DFT results

tetragonal HfPt₂ [I4/mmm] / r2SCAN meta-GGA / width of the hyperbolic energy window: 0.00 eV / chroma in the L*a*b* color space: 4 / L* colour parameter: 68 / red–green coordinate a*: 3 / color coordinate b*: -2 / minimum principal-axis plasma energy ħω_p,min: 4.52 eV
rhombohedral Cu₅Zn₄Ga [R3̄m] / r2SCAN meta-GGA / width of the hyperbolic energy window: 0.00 eV / chroma in the L*a*b* color space: 7 / L* colour parameter: 77 / red–green coordinate a*: 7 / color coordinate b*: -1 / minimum principal-axis plasma energy ħω_p,min: 8.98 eV
hexagonal ThB₂ [P6/mmm] / r2SCAN meta-GGA / width of the hyperbolic energy window: 0.00 eV / chroma in the L*a*b* color space: 7 / L* colour parameter: 79 / red–green coordinate a*: 1 / color coordinate b*: -7 / minimum principal-axis plasma energy ħω_p,min: 4.33 eV
rhombohedral TiVC [R3m] / r2SCAN meta-GGA / width of the hyperbolic energy window: 0.00 eV / chroma in the L*a*b* color space: 9 / L* colour parameter: 79 / red–green coordinate a*: -4 / color coordinate b*: 8 / minimum principal-axis plasma energy ħω_p,min: 1.83 eV
CaGaGe [P63/mmc] / r2SCAN meta-GGA / width of the hyperbolic energy window: 0.00 eV / chroma in the L*a*b* color space: 2 / L* colour parameter: 77 / red–green coordinate a*: 1 / color coordinate b*: 1 / minimum principal-axis plasma energy ħω_p,min: 1.83 eV
1T'-TaTe2 [C2/m] / r2SCAN+rVV10 / width of the hyperbolic energy window: 0.00 eV / chroma in the L*a*b* color space: 4 / L* colour parameter: 69 / red–green coordinate a*: 1 / color coordinate b*: 4 / minimum principal-axis plasma energy ħω_p,min: 1.40 eV
Cu3AsS4 [P-43m] / r2SCAN meta-GGA / width of the hyperbolic energy window: 0.00 eV / chroma in the L*a*b* color space: 4 / L* colour parameter: 60 / red–green coordinate a*: 3 / color coordinate b*: 2 / solar absorptance αs (flat surface): 69 %
orthorhombic KBaCu₄As₄ [Cmmm] / r2SCAN+rVV10 / width of the hyperbolic energy window: 0.00 eV / chroma in the L*a*b* color space: 1 / L* colour parameter: 74 / red–green coordinate a*: 0.00 / color coordinate b*: -1 / minimum principal-axis plasma energy ħω_p,min: 3.15 eV
tetragonal CaNi₂Si₂ [I4/mmm] / r2SCAN meta-GGA / width of the hyperbolic energy window: 0.00 eV / L* colour parameter: 72 / minimum principal-axis plasma energy ħω_p,min: 5.46 eV / plasmonic FOM (−Re ε/Im ε) at 633 nm: 0.35 / ΔR between polarizations at 633 nm: 14 points / ratio of the second-largest to the largest principal plasma energy: 1
orthorhombic Sr₃Pd₂O₅ [Immm] / r2SCAN+rVV10 / width of the hyperbolic energy window: 0.17 eV / chroma in the L*a*b* color space: 8 / L* colour parameter: 58 / red–green coordinate a*: -6 / color coordinate b*: 5 / solar absorptance αs (flat surface): 78 %
orthorhombic ZrP₂ [Pnma] / r2SCAN meta-GGA / width of the hyperbolic energy window: 0.00 eV / chroma in the L*a*b* color space: 3 / L* colour parameter: 74 / red–green coordinate a*: 0.00 / color coordinate b*: -3 / minimum principal-axis plasma energy ħω_p,min: 1.57 eV
cubic MgCu₂Al [Fm3̄m] / r2SCAN meta-GGA / width of the hyperbolic energy window: 0.00 eV / chroma in the L*a*b* color space: 9 / L* colour parameter: 85 / red–green coordinate a*: -1 / color coordinate b*: -9 / minimum principal-axis plasma energy ħω_p,min: 7.77 eV
hexagonal Mg₃Pd [P6₃/mmc] / r2SCAN meta-GGA / width of the hyperbolic energy window: 0.00 eV / chroma in the L*a*b* color space: 4 / L* colour parameter: 84 / red–green coordinate a*: 3 / color coordinate b*: 3 / minimum principal-axis plasma energy ħω_p,min: 6.79 eV
rhombohedral LuHBr [R3̄m] / r2SCAN+rVV10 / width of the hyperbolic energy window: 0.00 eV / chroma in the L*a*b* color space: 7 / L* colour parameter: 59 / red–green coordinate a*: -2 / color coordinate b*: -7 / solar absorptance αs (flat surface): 73 %
orthorhombic SrPd₄B [Pnma] / r2SCAN meta-GGA / width of the hyperbolic energy window: 0.00 eV / chroma in the L*a*b* color space: 4 / L* colour parameter: 78 / red–green coordinate a*: 1 / color coordinate b*: 4 / minimum principal-axis plasma energy ħω_p,min: 2.44 eV
hexagonal KNi₂In₉ [P6/mmm] / r2SCAN meta-GGA / width of the hyperbolic energy window: 0.00 eV / chroma in the L*a*b* color space: 2 / L* colour parameter: 85 / red–green coordinate a*: 2 / color coordinate b*: 0.00 / minimum principal-axis plasma energy ħω_p,min: 3.49 eV